First-principles data

According to PBEsol, at 300 K with vibrations, Cs6HgBiF2 (space group Fm-3m) has a V(300 K) from PBEsol including phonons of 41.96 Å3/atom.